Simulation summary

Crystal & Symmetry & System & Theory & Average κ$_L$ at 300 K (MLIP, BTE) [W m⁻¹ K⁻¹] & κ$_L$ along the highest-κ$_L$ direction (BTE, MLIP, 300 K) [W m⁻¹ K⁻¹] & Lattice contribution to the thermal conductivity at 300 K, minimized over direction (Boltzmann equation, ML interatomic potential) [W m⁻¹ K⁻¹] & max/min LTC anisotropy at 300 K (MLIP-BTE) & Isotropic average of κ$_l$ at 300 K in the absence of isotopic disorder (MLFF-based Boltzmann transport calculation) [W m⁻¹ K⁻¹] & Average phonon broadening relative to mode frequency at 300 K from the BTE with a machine-learning force field [%] \\
\hline
LiReN2 & P63/mmc & temperature: 300 & Boltzmann equation in PET-MAD, on a structure that the potential relaxed and DFT didn't & 29.34 & 41.27 & 5.48 & 7.53 & 29.88 & 1.7 \\